Relaxed structures from a DFT study of interstitial O at the coincidence interface of C54 TiSi2(001) with N-terminated TiN(111)

They can include metastable forms and reference structures, such as a clean host or a free molecule. Learned potentials proposed many of the starting structures, and made any amorphous part.

A periodic cell (N76OSi80Ti97), relaxed in r2SCAN with the first 59 atoms held:
254
Lattice="11.873 4.1324 0 2.3153 12.3972 0 0.3063 0.0938 21.0042" pbc="T T T"
Ti 1.578 0.713 17.341
Ti 7.681 5.336 17.333
Ti 9.275 7.725 17.336
Ti 6.421 7.929 17.324
Ti 3.5 8.15 17.324
Ti 5.175 10.5 17.3
Ti 6.746 12.921 17.267
Ti 6.043 2.951 17.36
Ti 3.167 3.127 17.389
Ti 10.599 5.1 17.385
Ti 4.798 5.538 17.368
Ti 1.856 5.755 17.435
Ti 12.162 7.48 17.368
Ti 10.864 10.109 17.398
Ti 7.993 10.312 17.367
Ti 2.295 10.737 17.427
Ti 12.488 12.507 17.434
Ti 9.603 12.75 17.401
Ti 11.27 15.127 17.386
N 4.554 2.164 18.408
N 10.671 6.753 18.432
N 7.794 7.007 18.414
N 2.052 7.411 18.446
N 1.678 2.338 18.463
N 6.182 4.607 18.523
N 6.521 9.55 18.486
N 5.36 12.186 18.52
N 9.073 4.479 18.644
N 9.327 9.389 18.632
N 3.772 9.729 18.599
N 10.901 11.841 18.568
N 8.017 12.063 18.587
N 9.78 14.42 18.577
N 14.333 16.489 18.624
N 12.162 9.112 18.674
N 12.675 14.261 18.685
N 3.288 4.793 19.037
N 4.884 7.175 19.005
Ti 4.228 11.303 19.947
Si 6.691 12.444 19.869
Si 4.202 8.616 19.964
Ti 9.151 11.1 19.983
Si 9.044 5.598 20.117
Ti 6.818 7.095 20.14
Ti 11.35 15.359 20.13
Si 1.913 1.937 20.195
Ti 4.386 2.995 20.168
Si 6.701 4.378 20.225
Si 4.327 5.831 20.167
Ti 11.506 7.205 20.189
Si 9.211 8.439 20.199
Si 6.61 9.917 20.213
Si 9.079 14.273 20.209
Si 11.72 4.642 20.271
Ti 1.909 7.104 20.342
Si 11.635 9.757 20.302
Si 11.436 12.152 20.262
Si 13.279 13.705 20.264
Si 2.072 4.324 20.4
Ti 2.792 9.06 1.197
Si 7.553 11.795 1.21
Ti 5.239 13.234 1.173
Ti 9.975 4.936 1.286
Ti 5.229 4.98 1.297
Si 5.193 7.704 1.296
Ti 7.587 9.053 1.255
Si 5.208 10.566 1.277
Si 2.753 11.771 1.28
Ti 9.932 13.186 1.271
Si 12.344 14.662 1.345
Si 0.548 2.244 1.416
Si 5.269 2.251 1.393
Si 7.551 3.533 1.369
Si 2.889 3.589 1.389
Si 2.925 6.324 1.365
Si 7.686 6.348 1.362
Si 9.942 7.649 1.386
Si 9.978 10.423 1.351
Ti 12.396 9.082 1.455
Si 12.276 11.759 1.515
Si 2.881 2.192 3.407
Si 5.274 6.371 3.448
Si 2.798 7.699 3.432
Ti 5.215 9.098 3.398
Si 2.889 10.477 3.417
Si 7.624 10.486 3.379
Si 5.147 11.849 3.396
Ti 7.573 13.184 3.422
Ti 0.51 0.786 3.474
Si 5.174 3.556 3.504
Si 9.91 3.557 3.486
Ti 7.594 4.94 3.507
Ti 2.858 4.957 3.51
Si 10.03 6.338 3.478
Si 7.603 7.662 3.453
Si 12.331 7.657 3.52
Ti 10.006 9.054 3.511
Si 9.962 11.78 3.489
Ti 12.326 13.237 3.519
Si 9.951 14.6 3.498
Si 12.402 10.485 3.589
Si 3.96 1.518 5.45
Si 11.09 5.444 5.545
Si 6.45 8.408 5.51
Si 4.01 9.78 5.532
Si 8.746 9.796 5.536
Ti 6.42 11.227 5.538
Ti 1.639 2.879 5.624
Si 8.791 4.238 5.644
Si 1.665 5.562 5.65
Si 6.315 5.586 5.623
Ti 4.061 7.08 5.59
Si 1.812 8.501 5.603
Si 11.265 8.454 5.648
Si 8.787 12.553 5.597
Ti 13.497 15.23 5.597
Ti 6.337 2.871 5.712
Si 4.022 4.294 5.711
Ti 8.825 6.974 5.663
Si 4.116 12.622 5.656
Si 11.086 13.843 5.681
Ti 11.165 11.07 5.759
Si 10.966 6.836 7.5
Si 6.354 9.733 7.534
Si 8.455 8.508 7.602
Si 13.147 11.354 7.631
Si 11.157 4.105 7.717
Ti 6.362 7.045 7.701
Ti 8.709 11.071 7.707
Ti 3.949 11.162 7.67
Si 4.605 2.922 7.818
Si 2.237 4.025 7.824
Si 3.63 6.115 7.835
Si 4.293 8.58 7.839
Si 10.989 12.523 7.829
Si 8.83 13.79 7.814
Ti 11.079 15.245 7.83
Si 6.572 4.444 7.888
Si 8.702 5.519 7.856
Si 13.403 13.993 7.872
Si 1.707 1.496 7.956
Si 11.384 9.577 8.049
Si 6.293 12.128 8.038
O 3.528 1.434 8.369
Si 9.527 9.418 9.505
Si 8.109 7.044 9.55
Si 3.232 9.701 9.581
Ti 1.883 5.774 9.838
Si 7.335 10.891 9.835
Ti 10.489 5.125 9.928
Ti 12.172 7.528 9.873
Si 5.76 8.2 9.853
Si 3.866 12.195 9.949
Ti 6.127 2.945 10.016
Ti 3.19 3.044 10.005
Ti 4.951 5.532 9.971
Ti 9.642 12.65 9.999
Ti 12.527 12.602 9.968
Si 11.318 15.16 10.275
N 6.53 9.555 10.79
N 12.013 4.188 11.029
N 3.337 4.834 11.017
N 4.598 2.221 11.135
N 10.729 6.753 11.086
N 4.997 7.228 11.117
N 1.985 7.423 11.096
N 12.332 9.137 11.121
N 8.089 11.908 11.115
N 1.687 2.469 11.156
N 9.122 4.298 11.203
N 6.219 4.584 11.169
N 7.85 6.983 11.242
N 9.424 9.369 11.222
N 11.017 11.813 11.153
N 5.127 12.21 11.176
N 12.544 14.214 11.209
N 9.835 14.392 11.164
N 3.596 9.789 11.275
Ti 3.075 1.485 12.311
Ti 12.14 5.849 12.345
Ti 9.265 6.034 12.328
Ti 3.355 6.509 12.263
Ti 10.847 8.402 12.296
Ti 12.333 10.811 12.296
Ti 6.565 11.307 12.346
Ti 8.204 13.651 12.326
Ti 7.536 3.689 12.412
Ti 4.663 3.915 12.4
Ti 1.868 4.138 12.358
Ti 6.34 6.219 12.384
Ti 7.931 8.652 12.361
Ti 4.985 8.866 12.401
Ti 2.1 9.041 12.368
Ti 9.547 11.039 12.376
Ti 3.716 11.465 12.447
Ti 11.089 13.424 12.48
Ti 12.832 15.805 12.454
N 1.57 0.763 13.637
N 6.055 2.931 13.618
N 3.176 3.152 13.628
N 10.602 5.105 13.613
N 7.716 5.319 13.632
N 4.786 5.556 13.61
N 1.909 5.778 13.613
N 12.198 7.513 13.605
N 9.307 7.712 13.593
N 6.413 7.927 13.591
N 3.51 8.13 13.608
N 10.901 10.088 13.628
N 8.006 10.315 13.58
N 5.133 10.524 13.61
N 12.498 12.473 13.645
N 9.606 12.709 13.641
N 6.738 12.934 13.601
N 2.255 10.716 13.671
N 11.276 15.111 13.674
Ti 4.56 2.224 14.849
Ti 7.773 6.98 14.841
Ti 4.92 7.189 14.838
Ti 8.14 11.959 14.828
Ti 5.24 12.187 14.835
Ti 1.675 2.438 14.875
Ti 11.927 4.156 14.918
Ti 9.078 4.379 14.879
Ti 6.181 4.59 14.918
Ti 3.308 4.826 14.897
Ti 10.671 6.762 14.866
Ti 2.029 7.397 14.914
Ti 12.286 9.162 14.875
Ti 9.401 9.385 14.854
Ti 6.516 9.583 14.851
Ti 3.634 9.819 14.868
Ti 11.018 11.767 14.933
Ti 12.651 14.155 14.917
Ti 9.768 14.383 14.889
N 3.059 1.489 16.078
N 7.575 3.647 16.123
N 4.667 3.879 16.126
N 1.798 4.101 16.133
N 12.068 5.822 16.113
N 9.187 6.046 16.117
N 6.273 6.252 16.113
N 3.403 6.468 16.147
N 10.787 8.456 16.108
N 7.892 8.651 16.079
N 5.022 8.843 16.075
N 9.498 11.054 16.145
N 6.641 11.25 16.052
N 3.767 11.46 16.128
N 8.258 13.667 16.082
N 2.135 9.073 16.153
N 12.396 10.825 16.166
N 11.129 13.447 16.158
N 12.771 15.819 16.155

A periodic cell (N76OSi80Ti97), relaxed in r2SCAN with the first 59 atoms held:
254
Lattice="11.873 4.1324 0 2.3153 12.3972 0 0.3063 0.0938 21.0042" pbc="T T T"
Ti 1.578 0.713 17.341
Ti 7.681 5.336 17.333
Ti 9.275 7.725 17.336
Ti 6.421 7.929 17.324
Ti 3.5 8.15 17.324
Ti 5.175 10.5 17.3
Ti 6.746 12.921 17.267
Ti 6.043 2.951 17.36
Ti 3.167 3.127 17.389
Ti 10.599 5.1 17.385
Ti 4.798 5.538 17.368
Ti 1.856 5.755 17.435
Ti 12.162 7.48 17.368
Ti 10.864 10.109 17.398
Ti 7.993 10.312 17.367
Ti 2.295 10.737 17.427
Ti 12.488 12.507 17.434
Ti 9.603 12.75 17.401
Ti 11.27 15.127 17.386
N 4.554 2.164 18.408
N 10.671 6.753 18.432
N 7.794 7.007 18.414
N 2.052 7.411 18.446
N 1.678 2.338 18.463
N 6.182 4.607 18.523
N 6.521 9.55 18.486
N 5.36 12.186 18.52
N 9.073 4.479 18.644
N 9.327 9.389 18.632
N 3.772 9.729 18.599
N 10.901 11.841 18.568
N 8.017 12.063 18.587
N 9.78 14.42 18.577
N 14.333 16.489 18.624
N 12.162 9.112 18.674
N 12.675 14.261 18.685
N 3.288 4.793 19.037
N 4.884 7.175 19.005
Ti 4.228 11.303 19.947
Si 6.691 12.444 19.869
Si 4.202 8.616 19.964
Ti 9.151 11.1 19.983
Si 9.044 5.598 20.117
Ti 6.818 7.095 20.14
Ti 11.35 15.359 20.13
Si 1.913 1.937 20.195
Ti 4.386 2.995 20.168
Si 6.701 4.378 20.225
Si 4.327 5.831 20.167
Ti 11.506 7.205 20.189
Si 9.211 8.439 20.199
Si 6.61 9.917 20.213
Si 9.079 14.273 20.209
Si 11.72 4.642 20.271
Ti 1.909 7.104 20.342
Si 11.635 9.757 20.302
Si 11.436 12.152 20.262
Si 13.279 13.705 20.264
Si 2.072 4.324 20.4
Ti 2.786 9.052 1.192
Ti 7.582 9.057 1.243
Si 7.552 11.81 1.225
Ti 5.235 13.243 1.173
Ti 9.972 4.938 1.27
Ti 5.224 4.981 1.301
Si 5.188 7.702 1.29
Si 9.969 10.425 1.341
Si 5.206 10.567 1.261
Si 2.758 11.766 1.261
Ti 9.933 13.188 1.268
Si 12.335 14.663 1.319
Si 5.27 2.236 1.398
Si 0.551 2.26 1.405
Si 7.544 3.532 1.361
Si 2.883 3.581 1.399
Si 2.92 6.315 1.359
Si 7.677 6.349 1.35
Si 9.94 7.642 1.377
Ti 12.39 9.078 1.457
Si 12.274 11.746 1.496
Ti 0.5 0.788 3.425
Si 2.894 2.197 3.448
Si 9.935 3.549 3.436
Si 2.802 7.694 3.436
Si 7.575 7.661 3.431
Ti 5.214 9.107 3.378
Si 2.879 10.466 3.396
Si 7.63 10.477 3.363
Si 5.15 11.851 3.359
Si 5.165 3.552 3.494
Ti 7.576 4.945 3.485
Ti 2.837 4.965 3.511
Si 10.006 6.325 3.459
Si 5.246 6.386 3.464
Si 12.3 7.66 3.534
Ti 9.977 9.055 3.483
Si 9.951 11.78 3.48
Ti 7.547 13.2 3.47
Ti 12.304 13.241 3.464
Si 9.946 14.605 3.481
Si 12.387 10.495 3.57
Si 8.817 4.167 5.532
Si 11.119 5.469 5.523
Si 6.446 8.416 5.496
Si 1.792 8.59 5.501
Si 4.016 9.808 5.513
Ti 6.419 11.204 5.477
Si 4.069 12.532 5.523
Si 3.942 1.517 5.638
Ti 1.619 2.839 5.622
Si 1.559 5.483 5.642
Si 6.308 5.584 5.619
Ti 8.811 6.999 5.623
Si 11.187 8.506 5.63
Si 8.752 9.762 5.561
Si 8.808 12.545 5.592
Si 11.112 13.844 5.635
Ti 13.514 15.265 5.581
Ti 6.371 2.879 5.697
Si 4.014 4.246 5.661
Ti 3.999 7.054 5.655
Ti 11.172 11.099 5.729
Si 11.237 6.909 7.421
Si 1.807 7.225 7.44
Si 6.335 9.762 7.512
Si 8.791 5.448 7.594
Si 11.158 4.181 7.701
Ti 6.253 7.07 7.698
Si 8.426 8.477 7.691
Ti 8.73 11.084 7.692
Ti 3.974 11.249 7.684
Si 2.403 1.592 7.831
Si 4.675 2.977 7.796
Si 3.775 5.657 7.785
Si 4.212 8.633 7.775
Si 11.043 12.614 7.763
Si 8.816 13.762 7.815
Ti 11.104 15.235 7.791
Si 1.705 4.007 7.873
Si 6.635 4.46 7.903
Si 6.392 12.156 7.901
Si 13.457 14.015 7.851
Si 11.47 10.297 8.328
O 9.037 5.962 9.191
Si 9.61 9.412 9.494
Si 7.782 6.965 9.591
Si 3.237 9.755 9.595
Ti 1.887 5.793 9.826
Si 5.557 8.316 9.831
Si 7.376 10.876 9.827
Ti 12.581 12.534 9.889
Ti 6.12 2.913 10.01
Ti 3.2 3.098 9.952
Ti 10.588 5.055 10.036
Ti 5 5.565 9.99
Ti 12.138 7.56 9.985
Si 3.911 12.27 9.966
Ti 9.678 12.626 9.986
Si 11.34 15.129 10.28
N 6.508 9.577 10.764
N 3.351 4.845 11.022
N 4.584 2.223 11.11
N 1.685 2.474 11.13
N 10.734 6.722 11.142
N 4.973 7.258 11.133
N 2.006 7.418 11.096
N 12.333 9.139 11.134
N 8.098 11.913 11.098
N 2.494 12.429 11.097
N 9.156 4.257 11.242
N 6.235 4.577 11.166
N 9.407 9.369 11.215
N 11.028 11.818 11.176
N 5.153 12.215 11.197
N 12.552 14.184 11.213
N 9.845 14.383 11.15
N 7.837 6.986 11.277
N 3.604 9.802 11.295
Ti 3.084 1.51 12.297
Ti 3.357 6.51 12.267
Ti 10.826 8.409 12.33
Ti 12.339 10.805 12.302
Ti 6.575 11.317 12.344
Ti 8.204 13.653 12.322
Ti 7.536 3.685 12.411
Ti 4.673 3.919 12.393
Ti 1.88 4.141 12.363
Ti 12.156 5.86 12.39
Ti 9.263 6.025 12.353
Ti 6.326 6.225 12.4
Ti 7.925 8.658 12.357
Ti 4.987 8.868 12.426
Ti 2.096 9.036 12.352
Ti 9.544 11.032 12.373
Ti 3.727 11.47 12.458
Ti 11.096 13.414 12.478
Ti 12.832 15.786 12.495
N 1.583 0.763 13.65
N 6.059 2.927 13.615
N 3.181 3.153 13.627
N 10.607 5.101 13.629
N 7.712 5.313 13.637
N 4.784 5.554 13.616
N 1.91 5.778 13.619
N 12.203 7.518 13.616
N 9.3 7.712 13.602
N 6.411 7.928 13.604
N 3.511 8.13 13.612
N 10.902 10.092 13.635
N 8.004 10.319 13.579
N 5.144 10.528 13.622
N 12.502 12.474 13.647
N 9.608 12.707 13.636
N 6.741 12.938 13.598
N 2.268 10.706 13.682
N 11.276 15.104 13.68
Ti 4.563 2.223 14.841
Ti 7.771 6.979 14.841
Ti 4.917 7.186 14.848
Ti 8.146 11.96 14.832
Ti 5.247 12.192 14.837
Ti 1.679 2.438 14.884
Ti 11.93 4.153 14.927
Ti 9.081 4.373 14.89
Ti 6.18 4.587 14.917
Ti 3.309 4.825 14.893
Ti 10.671 6.76 14.875
Ti 2.03 7.396 14.915
Ti 12.286 9.161 14.882
Ti 9.398 9.388 14.853
Ti 6.522 9.586 14.858
Ti 3.637 9.819 14.877
Ti 11.018 11.767 14.932
Ti 12.656 14.152 14.925
Ti 9.769 14.382 14.89
N 3.062 1.491 16.08
N 7.574 3.646 16.126
N 4.666 3.878 16.126
N 1.798 4.103 16.136
N 12.069 5.823 16.117
N 9.185 6.046 16.12
N 6.274 6.249 16.114
N 10.786 8.456 16.11
N 7.895 8.65 16.081
N 5.025 8.841 16.079
N 9.5 11.054 16.147
N 6.644 11.25 16.054
N 3.772 11.461 16.132
N 8.258 13.669 16.081
N 3.402 6.467 16.15
N 2.136 9.07 16.157
N 12.395 10.825 16.166
N 11.128 13.445 16.16
N 12.772 15.817 16.16

A periodic cell (N76OSi80Ti97), relaxed in r2SCAN with the first 59 atoms held:
254
Lattice="11.873 4.1324 0 2.3153 12.3972 0 0.3063 0.0938 21.0042" pbc="T T T"
Ti 1.578 0.713 17.341
Ti 7.681 5.336 17.333
Ti 9.275 7.725 17.336
Ti 6.421 7.929 17.324
Ti 3.5 8.15 17.324
Ti 5.175 10.5 17.3
Ti 6.746 12.921 17.267
Ti 6.043 2.951 17.36
Ti 3.167 3.127 17.389
Ti 10.599 5.1 17.385
Ti 4.798 5.538 17.368
Ti 1.856 5.755 17.435
Ti 12.162 7.48 17.368
Ti 10.864 10.109 17.398
Ti 7.993 10.312 17.367
Ti 2.295 10.737 17.427
Ti 12.488 12.507 17.434
Ti 9.603 12.75 17.401
Ti 11.27 15.127 17.386
N 4.554 2.164 18.408
N 10.671 6.753 18.432
N 7.794 7.007 18.414
N 2.052 7.411 18.446
N 1.678 2.338 18.463
N 6.182 4.607 18.523
N 6.521 9.55 18.486
N 5.36 12.186 18.52
N 9.073 4.479 18.644
N 9.327 9.389 18.632
N 3.772 9.729 18.599
N 10.901 11.841 18.568
N 8.017 12.063 18.587
N 9.78 14.42 18.577
N 14.333 16.489 18.624
N 12.162 9.112 18.674
N 12.675 14.261 18.685
N 3.288 4.793 19.037
N 4.884 7.175 19.005
Ti 4.228 11.303 19.947
Si 6.691 12.444 19.869
Si 4.202 8.616 19.964
Ti 9.151 11.1 19.983
Si 9.044 5.598 20.117
Ti 6.818 7.095 20.14
Ti 11.35 15.359 20.13
Si 1.913 1.937 20.195
Ti 4.386 2.995 20.168
Si 6.701 4.378 20.225
Si 4.327 5.831 20.167
Ti 11.506 7.205 20.189
Si 9.211 8.439 20.199
Si 6.61 9.917 20.213
Si 9.079 14.273 20.209
Si 11.72 4.642 20.271
Ti 1.909 7.104 20.342
Si 11.635 9.757 20.302
Si 11.436 12.152 20.262
Si 13.279 13.705 20.264
Si 2.072 4.324 20.4
Ti 2.786 9.043 1.196
Ti 7.581 9.046 1.244
Si 7.552 11.804 1.219
Ti 5.235 13.234 1.177
Ti 9.97 4.926 1.277
Ti 5.221 4.973 1.303
Si 5.188 7.691 1.298
Si 9.971 10.416 1.344
Si 5.202 10.558 1.266
Si 2.752 11.758 1.27
Ti 9.932 13.183 1.268
Si 12.339 14.659 1.332
Si 0.552 2.25 1.414
Si 5.268 2.232 1.396
Si 7.544 3.529 1.366
Si 2.881 3.572 1.401
Si 2.918 6.307 1.363
Si 7.675 6.335 1.359
Si 9.935 7.63 1.378
Ti 12.389 9.069 1.46
Si 12.275 11.74 1.5
Ti 0.504 0.776 3.443
Si 2.807 7.678 3.441
Si 7.592 7.655 3.438
Ti 5.22 9.093 3.389
Si 2.885 10.454 3.407
Si 7.623 10.47 3.352
Si 5.154 11.838 3.368
Si 2.893 2.185 3.452
Si 5.17 3.54 3.493
Si 9.912 3.541 3.474
Ti 7.592 4.933 3.507
Ti 2.836 4.953 3.515
Si 10.02 6.316 3.463
Si 5.253 6.372 3.471
Si 12.3 7.649 3.547
Ti 9.993 9.041 3.487
Si 9.955 11.778 3.479
Ti 7.549 13.192 3.459
Ti 12.308 13.23 3.478
Si 9.952 14.599 3.484
Si 12.386 10.48 3.575
Si 11.111 5.43 5.532
Si 6.448 8.389 5.501
Si 1.792 8.565 5.516
Si 4.019 9.766 5.532
Si 8.784 9.807 5.513
Ti 6.43 11.183 5.487
Si 4.079 12.516 5.547
Si 3.944 1.498 5.625
Ti 1.619 2.812 5.634
Si 8.811 4.22 5.63
Si 1.541 5.458 5.644
Si 6.31 5.557 5.622
Ti 8.806 6.951 5.627
Si 8.81 12.561 5.584
Si 11.115 13.861 5.647
Ti 13.517 15.239 5.593
Ti 6.369 2.866 5.697
Si 4.013 4.227 5.656
Ti 4.007 7.03 5.67
Si 11.169 8.468 5.679
Ti 11.165 11.098 5.724
Si 1.847 7.191 7.445
Si 11.204 6.781 7.465
Si 8.401 8.532 7.527
Si 6.3 9.756 7.528
Si 11.23 4.118 7.727
Ti 6.322 7.026 7.694
Ti 8.73 11.105 7.676
Ti 3.999 11.187 7.671
Si 4.651 2.976 7.799
Si 8.775 5.511 7.817
Si 3.799 5.616 7.783
Si 11.028 12.62 7.772
Si 8.82 13.783 7.818
Si 13.445 13.983 7.84
Ti 11.12 15.245 7.824
Si 2.347 1.537 7.876
Si 1.695 3.98 7.876
Si 6.629 4.418 7.886
Si 4.248 8.547 7.865
Si 6.389 12.164 7.898
Si 11.463 10.321 8.28
O 9.129 8.132 9.125
Si 7.999 6.88 9.575
Si 3.222 9.733 9.584
Si 9.521 9.72 9.606
Ti 1.858 5.776 9.817
Si 5.752 8.213 9.835
Si 7.317 10.938 9.823
Ti 10.495 5.087 9.942
Si 3.89 12.266 9.934
Ti 12.576 12.545 9.895
Ti 6.109 2.922 10.012
Ti 3.209 3.089 9.951
Ti 4.976 5.543 9.998
Ti 12.184 7.487 10.013
Ti 9.676 12.688 10.005
Si 11.336 15.14 10.279
N 6.544 9.567 10.761
N 12.022 4.189 11.035
N 3.341 4.842 11.023
N 4.579 2.224 11.121
N 1.689 2.471 11.142
N 10.71 6.735 11.101
N 5 7.246 11.118
N 1.998 7.413 11.092
N 12.325 9.12 11.118
N 8.086 11.944 11.101
N 9.125 4.284 11.207
N 6.227 4.577 11.167
N 11.024 11.832 11.171
N 5.143 12.212 11.173
N 12.549 14.194 11.207
N 9.841 14.404 11.165
N 7.841 6.968 11.259
N 9.443 9.437 11.277
N 3.605 9.796 11.277
Ti 3.071 1.503 12.297
Ti 9.269 6.029 12.336
Ti 3.357 6.515 12.257
Ti 10.833 8.409 12.323
Ti 2.096 9.041 12.348
Ti 12.336 10.808 12.301
Ti 8.202 13.665 12.328
Ti 7.535 3.686 12.415
Ti 4.67 3.92 12.4
Ti 1.876 4.141 12.371
Ti 12.129 5.839 12.377
Ti 6.336 6.22 12.4
Ti 7.928 8.657 12.355
Ti 4.985 8.865 12.398
Ti 9.543 11.074 12.403
Ti 6.577 11.324 12.35
Ti 3.721 11.47 12.432
Ti 11.098 13.429 12.485
Ti 12.833 15.802 12.458
N 1.576 0.762 13.637
N 6.056 2.936 13.624
N 3.176 3.153 13.627
N 10.6 5.103 13.621
N 7.713 5.316 13.638
N 4.783 5.556 13.615
N 1.909 5.781 13.612
N 12.199 7.518 13.612
N 9.301 7.714 13.598
N 6.414 7.933 13.593
N 3.512 8.134 13.601
N 10.904 10.099 13.64
N 8.002 10.323 13.582
N 5.136 10.529 13.605
N 12.503 12.477 13.645
N 6.737 12.94 13.6
N 2.261 10.714 13.666
N 9.609 12.725 13.651
N 11.279 15.114 13.677
Ti 4.558 2.226 14.841
Ti 7.773 6.983 14.839
Ti 4.92 7.192 14.839
Ti 8.142 11.966 14.839
Ti 5.238 12.193 14.834
Ti 1.675 2.438 14.879
Ti 11.93 4.156 14.915
Ti 9.084 4.378 14.882
Ti 6.177 4.591 14.924
Ti 3.307 4.829 14.893
Ti 10.67 6.766 14.869
Ti 2.031 7.399 14.909
Ti 12.288 9.164 14.887
Ti 9.4 9.393 14.851
Ti 6.518 9.59 14.853
Ti 3.636 9.821 14.867
Ti 11.021 11.775 14.939
Ti 12.656 14.158 14.92
Ti 9.767 14.387 14.89
N 3.059 1.49 16.079
N 7.576 3.651 16.125
N 4.664 3.879 16.127
N 1.798 4.102 16.134
N 12.067 5.823 16.114
N 9.186 6.047 16.119
N 6.274 6.253 16.113
N 3.403 6.47 16.147
N 10.785 8.457 16.109
N 7.893 8.653 16.079
N 5.023 8.844 16.075
N 9.499 11.057 16.147
N 6.64 11.252 16.052
N 3.768 11.461 16.128
N 8.257 13.672 16.084
N 2.136 9.072 16.153
N 12.397 10.828 16.166
N 11.13 13.451 16.161
N 12.773 15.819 16.157
